DFT results

Compound; Space group; Case; Functional; Remark; Formation energy [eV]
In2Al2N3As; Pm, monoclinic; neutral Al-site vacancy (VAl) (site 3 of 4), 32-atom supercell, referenced to the pure elements; BLYP; doubtful: it includes the strain energy of another functional's geometry; 5.50
Na3LiI4; Cmmm, orthorhombic; neutral Li-site vacancy (VLi), 32-atom supercell, referenced to the pure elements; TPSS; doubtful: it includes the strain energy of another functional's geometry; 3.48
MgIr2Sn2; Pmmn, orthorhombic; neutral Ir-site vacancy (VIr) (8-fold site), 30-atom supercell, referenced to the pure elements; r²SCAN; -; 0.99
Ti10PtSb5; I422, tetragonal; neutral Ti on the Sb site (TiSb) (next to 2 Pt and 8 Ti), 32-atom supercell, referenced to the pure elements; r2SCAN+SOC; doubtful: it includes the strain energy of another functional's geometry; 0.97
Sc3BC3; P4/mmm, tetragonal; neutral Sc-site vacancy (VSc) (6-fold site), 28-atom supercell, referenced to the pure elements; SOGGA; doubtful: it includes the strain energy of another functional's geometry; 7.77
ZrSnTe4; Imma, orthorhombic; neutral Sn-site vacancy (VSn), 24-atom supercell, referenced to the pure elements; SevenNet-0 (machine-learned potential); -; 0.93
CaAg2ZnF8; C2/m, monoclinic; neutral Ag-site vacancy (VAg), 24-atom supercell, referenced to the pure elements; MACE-MPA-0 (machine-learned potential); -; 2.73
CaPb2SnTe4; P2/m; neutral Te vacancy (next to 1 Ca, 3 Pb and 2 Sn), 32-atom cell, from the pure elements; r²SCAN; -; 2.45
NbMoAlC; P63mc; neutral Al-on-Nb antisite, 32-atom cell, from the pure elements; HSE06; doubtful: it includes the strain energy of another functional's geometry; 1.68
Cd3HgS4; P1, triclinic; neutral S-site vacancy (VS) (site 1 of 8), 32-atom supercell, referenced to the pure elements; HSE06; doubtful: it includes the strain energy of another functional's geometry; 1.96
Ge2SSe; P3m1, trigonal; neutral S on the Se site (SSe) (site 1 of 3), 48-atom supercell, referenced to the pure elements; r²SCAN; doubtful: it includes the strain energy of another functional's geometry; -0.12
Ta2MoSi2C5; P3m1, trigonal; neutral Si-site vacancy (VSi) (site 2 of 2), 40-atom supercell, referenced to the pure elements; WC; doubtful: it includes the strain energy of another functional's geometry; 4.65
Fr2ZnF5; P4/mmm, tetragonal; neutral F-site vacancy (VF) (6-fold site), 32-atom supercell, referenced to the pure elements; r²SCAN; -; 0.59
In4AsSb3; Pm; neutral Sb vacancy (site 1 of 3), 32-atom cell, from the pure elements; LDA; doubtful: it includes the strain energy of another functional's geometry; 2.60
Fe6Ga2B; P31m, trigonal; neutral Fe on the Ga site (FeGa), 27-atom supercell, referenced to the pure elements; r²SCAN; -; 0.91
Sc5Au4In; P4/mmm; neutral Sc-on-Au antisite (site 1 of 2), 40-atom cell, from the pure elements; PET-MAD-S 1.6 (machine-learned potential); -; 1.82